Calculated properties

MoPt2-type VNi2(001) surface, 11.3 Å thick film
functional: DFT-LDA
average DOS within approximately ±0.2 eV of the Fermi level: 1.167 states/eV per atom

Sb2Se2Te (R3m), 2D slab, 2 monolayers
functional: rev-vdW-DF2
calculated lowest direct band-gap energy E_dir: 0.408 eV

ordered LiCl0.5Br0.5(11-20) surface (P3m1), 12.0 Å thick film
functional: DFT (PBEsol)
γ_surf: 0.19 J m-2

2H-copper(I) gallium oxide(11-20) surface (P6_3/mmc), 7.6 Å thick film
functional: hybrid DFT (HSE06)
electron affinity (EA): 3.69 eV

In3Ga3As4Sb2 (P3m1), Te_Sb center (next to 4 Ga), site fraction 1/6
functional: PET-OMat-S (machine-learned potential)
substitution energy E_sub: -0.15 eV

Ti4AlC2As (P-6m2), neutral Al vacancy, 32-atom cell
functional: DFT (r2SCAN)
average nearest-neighbor outward relaxation at the defect site: 0.012 angstrom
largest displacement of a host atom: 0.069 angstrom

ordered Al0.75Ga0.25F3 (Im-3m)
functional: DFT (PBEsol)
formation energy per atom: -3.27 eV atom⁻¹

In2NP(11-20) surface (P3m1), 5.8 Å thick film
functional: DFT (PBE)
electron affinity (EA): 4.61 eV

zinc blende gallium monoarsenide(110) surface, 4.1 Å thick film
functional: DFT (PBE)
γ_surf: 0.44 J m-2
expt.: surface energy = 0.76 J/m² ((110) face, fracture surface energy)

BiSbSeTe2, sheet
functional: DFT (r2SCAN)
remark: doubtful
electron affinity (EA): 4.28 eV

BiSb3Te6 (Cm), neutral Te vacancy (site 4 of 6), 30-atom cell, from the pure elements
functional: MACE-MPA-0+D3(BJ) (machine-learned potential)
defect formation energy: 1.41 eV

InGaAsSb(11-20) surface (R3m), 6.6 Å thick film
functional: DFT (PBE)
electron affinity (EA): 4.55 eV